With HSE06 on r²SCAN geometries, we obtain for a Ga atom (with a share of the trapped electrons; neighbours O at 1.85, 1.92 and 1.93 Å; nearest metal Ga at 2.42 Å; 3.63 Å from the defect) at interstitial H (charge -1; as a hydroxyl; nearest metals Zn at 2.5 Å, Ga at 2.7 Å, In at 2.9 Å, Ga at 3.3 Å and Ga at 3.6 Å) in InGaZnO$_4$ in a low-density amorphous state at 5.24 g/cm³ (remark: such values missed their lab check; a learned potential made the glass; metals trap two of the electrons, and in HSE06 such forms are almost never as stable as charge +1; includes a lasting rearrangement of the glass) a quadrupole coupling C_Q of ⁷¹Ga of -31.3 MHz and a field-gradient asymmetry η of 0.11.
With r²SCAN, we obtain for a Ga atom (bonded to 5 O at 1.81 to 2.25 Å) in amorphous-phase Ga$_2$O$_3$ (quenched structure 1, no defects) (remark: such values missed their lab check; a learned potential made the glass) a quadrupole coupling C_Q of ⁷¹Ga of 21.5 MHz and a field-gradient asymmetry η of 0.89.
Calculations on a Ga atom (bonded to 4 O; 2.65 Å from the defect) at interstitial H (charge -1; as H on metal; nearest metals In at 1.8 Å, Ga at 2.6 Å, Zn at 2.7 Å, Zn at 2.7 Å and In at 2.7 Å) in amorphous In-Ga-Zn oxide (In:Ga:Zn = 2:1:1) with LAK on r²SCAN geometries (remark: such values missed their lab check; a learned potential made the glass; usually not the lowest form at this charge; includes a lasting rearrangement of the glass; the sign means little, as η is near 1) yield a quadrupole coupling C_Q of ⁷¹Ga of -12.5 MHz.
Calculations on a Ga atom (bonded to 5 O; to 4 O without the defect; 2.46 Å from the defect) at an O vacancy holding two H (charge +2; as one H on metal and a hydroxyl; the missing O was bonded to 1 In and 3 Zn; nearest metals In at 2.0 Å, Zn at 2.1 Å, Zn at 2.3 Å, Zn at 2.8 Å and Zn at 3.1 Å) in amorphous In-Ga-Zn oxide (In:Ga:Zn = 3:1:1) with HSE06 on r²SCAN geometries (remark: such values missed their lab check; a learned potential made the glass) yield a quadrupole coupling C_Q of ⁷¹Ga of -14.9 MHz.